DFT results

- hexagonal Pd₂Ge, Ag_Pd (11-fold site), 5.56% Ag-doped: DFT (PBEsol) density of states within about 0.4 eV of the Fermi energy 0.199 states/eV per atom
- SrNi2Ge (R-3m), (11-20) surface, 8.2 Å film: OFR2 density of states within about 0.2 eV of the Fermi energy 0.789 states/eV per atom
- Ta11 W1(010) (Cmmm), film thickness 20.8 Å: r2SCAN+SOC density of states within about 0.2 eV of the Fermi energy 1.175 states/eV per atom
- Al2PAs (I-42d), (110) surface, 5.9 Å film: hybrid DFT (HSE06) electron affinity (EA) 4.93 eV
- SrS₃ (strontium trisulfide) (Aea2), (010) facet, film thickness 16.1 Å: optB88-vdW (remark: doubtful: it includes the strain energy of another functional's geometry) surface energy 0.47 J m-2
- Ag1 Ni1 O4 Pt1 (Imma), neutral V_Ag, 28-atom host supercell, chemical potentials taken from the elemental phases: hybrid DFT (HSE06) (remark: doubtful: it includes the strain energy of another functional's geometry) energy of formation 1.65 eV
- Mn2AlB2 MAB phase (Cmmm), Pd substituting for Al, 1 in 5: DFT (PBEsol) (remark: doubtful: it relaxed to a cell whose proportions differ from the given one's by over 8%) density of states within about 0.4 eV of the Fermi energy 0.722 states/eV per atom, DOS spin polarization near EF 2.15 %, total spin magnetic moment of the cell 0.927 μB, max. atomic spin moment ms 0.111 μB
- C1 Ga1 Zr4 (P4/mcc): MACE-MPA-0 (machine-learned potential) atomic volume 17.8 Å³ per atom
- Rh2 Sc1 Si2 (I4/mmm): hybrid DFT (HSE06) calculated energy gap 0.00 eV
- La2 Si1 Zn1(010) (P2₁/m), film thickness 4.1 Å: MACE-MPA-0 (machine-learned potential) surface energy 0.75 J m-2
- Hf1 Mg2 O4 (Fd3̄m), neutral V_Mg, 28-atom host supercell, chemical potentials taken from the elemental phases: DFT (PBEsol) energy of formation 9.32 eV
- ordered In₀.₅Al₀.₅As₀.₅Sb₀.₅(100) (Pmn2₁), film thickness 6.5 Å: SG4 electron affinity (EA) 4.22 eV
- Ga4 Mg2 Zn3 (Fmmm), Cu_Ga, sublattice concentration 1/16: DFT (PBEsol) energy of substitution -0.04 eV
- scheelite-type ScVO4 (I41/a), (001) surface, 10.6 Å film: DFT (r2SCAN) electron affinity (EA) 5.33 eV
- S2 Se1 Zn3 (P3m1): DFT (r2SCAN) calculated energy gap 2.12 eV
- VMnAl2 (P4/mmm), neutral Mn-on-V antisite, 32-atom cell: DFT (r2SCAN) (remark: doubtful) mean outward displacement of first-shell atoms from the defect site 0.014 Å, greatest distance moved by any host atom 0.046 Å
- In1 N4 P1 Zn2 (Pmn2₁), Fe_Zn, sublattice concentration 1/8: r2SCAN+rVV10 (remark: doubtful) calculated largest Eg near the Fermi energy 1.218 eV
- inverse Heusler Fe₂CoGe, Cu_Fe (next to 4 Fe and 4 Ge), 25% Cu-doped: optB88-vdW density of states within about 0.4 eV of the Fermi energy 0.749 states/eV per atom, DOS spin polarization near EF -38.90 %, total spin magnetic moment of the cell 9.184 μB, max. atomic spin moment ms 2.628 μB
- S8 V1 Zr3 (R3̄m), freestanding sheet, 1L nanosheet: rVV10 cleaving energy 0.35 J m-2
- Sc2Co3Ga (P63/mmc), (10-10) surface, 8.6 Å film: HISS calculated energy gap 0.00 eV
- orthorhombic antimony trisulfide, B_Sb (3-fold site), sublattice concentration 1/24: r2SCAN+D3(BJ) a-axis length 11.45 Å, lattice parameter b 3.814 Å, c-axis lattice parameter 11.21 Å, average bond length at the dopant site (3 nearest neighbors) 1.829 Å, atomic volume change ΔΩ/Ω0 -0.464 %
- Ag1 Ga1 Zn1 (P3m1): DFT (r2SCAN) density of states within about 0.4 eV of the Fermi energy 0.318 states/eV per atom
- Ag1 Mg1 Pd1 Pt1 (Pmmm), neutral Mg_Pt, 32-atom host supercell, chemical potentials taken from the elemental phases: hybrid DFT (HSE06) (remark: doubtful: it includes the strain energy of another functional's geometry) energy of formation -0.34 eV
- Ce1 Mg1 (Pm3̄m), neutral V_Mg, cerium-rich, 32 atoms/cell: PET-OMat-S (machine-learned potential) energy of formation 1.39 eV
- ordered PbSe₀.₅Te₀.₅ (Pm): DFT (r2SCAN) (remark: doubtful: the k-mesh, or the interpolation on it, may be too coarse) a-axis length 6.499 Å, lattice parameter b 6.366 Å
- MgLa2ZrO6 (P21/c): hybrid DFT (HSE06) calculated energy gap 5.98 eV
- ordered BaInAs₀.₇₅P₀.₂₅ (Pm): SevenNet-0 (machine-learned potential) incompressibility 29 GPa
- S3 Se7 Sn3 Zr2 (Cm), neutral V_S (next to 1 Sn and 2 Zr), 30-atom host supercell, chemical potentials taken from the elemental phases: DFT (LDA) (remark: doubtful: it includes the strain energy of another functional's geometry) energy of formation 1.82 eV
- ordered PbSnSeS₀.₅Te₀.₅ (Amm2): r2SCAN+rVV10+SOC directional harmonic mean hole mass ⟨1/mh*⟩⁻¹ 0.155 m_0
- Al3 Ir1 (Pnma), In_Al (site 1 of 2), sublattice concentration 1/24: DFT (PBEsol) a-axis length 7.098 Å, lattice parameter b 7.614 Å, c-axis lattice parameter 4.745 Å, average bond length at the dopant site (3 nearest neighbors) 2.695 Å, atomic volume change ΔΩ/Ω0 1.371 %
- ordered NbWS₃.₅Te₀.₅ (P3m1), Sb_W (site 2 of 2), sublattice concentration 1/6: GFN1-xTB (tight binding) density of states within about 0.4 eV of the Fermi energy 0.687 states/eV per atom
- Y4Ru2Ag, (0001) film, about 8 Å thick (on the ordered crystal's own axes): optPBE-vdW workfunction 2.85 eV